{"formula": "SrPbC4N4S4", "sg": "C2", "case": "on the lattice of BaPbC4N4S4", "xc": "DFT (PBEsol)", "lowest Γ-point phonon frequency excluding acoustic modes (imaginary reported as negative) [cm^-1]": 33.74}
{"formula": "ordered Ga0.75Al0.25P0.25As0.75", "sg": "No. 156", "xc": "DFT (PBEsol)", "calculated minimum direct band gap [eV]": 0.822}
{"formula": "K4SiGeAs4", "sg": "I222", "xc": "r2SCAN meta-GGA", "reciprocal of the direction-averaged inverse hole effective mass [m0]": 1.000, "largest normal-mode wavenumber at the simulation cell's Brillouin-zone center [cm^-1]": 379.3, "alloy formation enthalpy from the Ibam parent compounds K2SiAs2 and K2GeAs2 [meV per atom]": 1.183}
{"formula": "Mg2Ge", "sg": "No. 129", "xc": "DFT-LDA", "density of states within about 0.2 eV of the Fermi energy [states/eV per atom]": 0.284}
{"formula": "CdPbPAs", "sg": "No. 160", "xc": "OFR2", "formation energy from the elements [eV per atom]": 0.0}
{"formula": "ordered K0.25Rb0.75SrBi", "sg": "No. 107", "case": "(001) in-plane biaxial strain of +1.2%", "xc": "SevenNet-0+D3(BJ) (machine-learned potential)", "remark": "doubtful: it relaxed to a cell whose proportions differ from the given one's by over 8%", "E_strain [meV per atom]": 1.117, "average of the two in-plane principal stresses (tension taken as positive) [GPa]": 0.327}
{"formula": "wurtzite InP", "sg": "No. 186", "case": "(11-20) in-plane biaxial strain of -0.8%", "expt.": "unstrained InP (zincblende, F-43m): static permittivity 12.61 (infrared reflectance oscillator fit)", "xc": "DFT (PBEsol)", "remark": "doubtful", "total (electronic + ionic) dielectric constant": 14}
{"formula": "CsCl2", "sg": "No. 12", "case": "using the CsBr2 cell parameters", "xc": "PET-OMat-S (machine-learned potential)", "lowest Γ-point phonon frequency excluding acoustic modes (imaginary reported as negative) [cm^-1]": 24.07}
{"formula": "TiCo4Cu3", "sg": "I4/mmm", "xc": "PET-OMat-S (machine-learned potential)", "formation energy from the elements [eV per atom]": 0.0}
{"formula": "NiAl5", "sg": "No. 140", "xc": "r2SCAN meta-GGA", "300 K lattice-scattering resistivity in the basal plane [μΩ-cm]": 18.52, "300 K lattice-scattering resistivity along c [μΩ-cm]": 9.551, "λ": 0.261, "300 K electron mean free path [nm]": 13.97}
{"formula": "VO3", "sg": "No. 182", "xc": "DFT-LDA", "remark": "doubtful", "atomic volume [Å3/atom]": 11}
{"formula": "Nb2AgC", "sg": "No. 194", "xc": "HSE06 hybrid DFT", "bulk modulus B_0 [GPa]": 158}
{"formula": "SrCuSn2Si", "sg": "No. 107", "case": "using the SrPtSn2Si cell parameters", "xc": "HSE06 hybrid DFT", "density of states within about 0.2 eV of the Fermi energy [states/eV per atom]": 0.206}
{"formula": "AgInSnTe2Se2", "sg": "No. 1", "xc": "HSE06 hybrid DFT", "largest normal-mode wavenumber at the simulation cell's Brillouin-zone center [cm^-1]": 225.7, "alloy formation enthalpy from the I-4 parent compounds AgInSnTe4 and AgInSnSe4 [meV per atom]": 5.937}
{"formula": "Cd5HgS4Te2", "sg": "No. 156", "xc": "HISS", "calculated band gap E_g [eV]": 0.7}
{"formula": "Bi2O2S", "sg": "Pnnm", "case": "+1% uniaxial strain along [001]", "xc": "r2SCAN meta-GGA", "remark": "without LO-TO splitting", "top zone-centre optical mode [cm^-1]": 544}
{"formula": "Ba2IrNiO6", "sg": "No. 225", "xc": "r2SCAN meta-GGA", "atomic volume [Å3/atom]": 13}
{"formula": "LiAgAl2Se4", "sg": "No. 121", "xc": "DFT (PBEsol)", "bulk modulus B_0 [GPa]": 50}
{"formula": "ordered Mg0.2Cd0.4Hg0.4Te", "sg": "No. 160", "xc": "HSE06 hybrid DFT", "calculated band gap E_g [eV]": 0.9}
{"formula": "ScCu5", "sg": "No. 216", "xc": "PBEsol+SOC", "density of states within about 0.2 eV of the Fermi energy [states/eV per atom]": 0.599}
{"formula": "Ni5Al", "sg": "Cmmm", "xc": "EAM (force field)", "remark": "without LO-TO splitting", "top zone-centre optical mode [cm^-1]": 368}
{"formula": "Cs3Au2Br", "sg": "No. 71", "case": "pressure: 2 GPa", "xc": "HSE06 hybrid DFT", "atomic volume [Å3/atom]": 44}
{"formula": "Zr2CO", "sg": "No. 166", "case": "pressure: 2 GPa", "xc": "HSE06 hybrid DFT", "atomic volume [Å3/atom]": 12}
{"formula": "MgGeSb2", "sg": "I-42d", "case": "at 1.5 GPa", "xc": "Hartree-Fock+SOC", "remark": "without LO-TO splitting", "top zone-centre optical mode [cm^-1]": 275}
{"formula": "Ta3Nb3As3Sb2P", "sg": "No. 5", "case": "-2.25% biaxial (001) strain at constant perpendicular cell length", "xc": "DFT (PBEsol)", "remark": "without LO-TO splitting", "top zone-centre optical mode [cm^-1]": 375}
{"formula": "ZrMo2O8", "sg": "C2/m", "case": "+1.12% shear strain between [100] and [010]", "xc": "HSE06+D3(BJ)", "lowest Γ-point phonon frequency excluding acoustic modes (imaginary reported as negative) [cm^-1]": 56.60}
{"formula": "ordered ZnS0.25Se0.75", "sg": "No. 8", "case": "(001) in-plane biaxial strain of -0.5%", "xc": "r2SCAN meta-GGA", "atomic volume [Å3/atom]": 22}
{"formula": "Cd4Zn2Se3STe2", "sg": "No. 5", "xc": "DFT (PBEsol)", "atomic volume [Å3/atom]": 27}
{"formula": "MgMn3SeTe3", "sg": "No. 5", "xc": "PET-OMat-S (machine-learned potential)", "atomic volume [Å3/atom]": 31}
{"formula": "ordered Ga0.25Al0.75Sb", "sg": "No. 8", "xc": "DFT (PBEsol)", "bulk modulus B_0 [GPa]": 53}
{"formula": "La2AlSi", "sg": "No. 38", "xc": "MACE-MPA-0 (machine-learned potential)", "G_VRH [GPa]": 24.78, "Young's modulus (Voigt–Reuss–Hill average) [GPa]": 63.51, "polycrystalline Poisson's ratio ν (Hill average)": 0.281, "longitudinal wave speed c_L in a polycrystal [km s⁻¹]": 3.986, "S-wave velocity of the polycrystalline material [km s⁻¹]": 2.198, "elastic-constant Debye temperature T_D [K]": 243.3}
{"formula": "In2SnPb", "sg": "I-4m2", "xc": "PET-OMAD-S (machine-learned potential)", "remark": "doubtful: it relaxed to a cell whose proportions differ from the given one's by over 8%", "atomic volume [Å3/atom]": 27}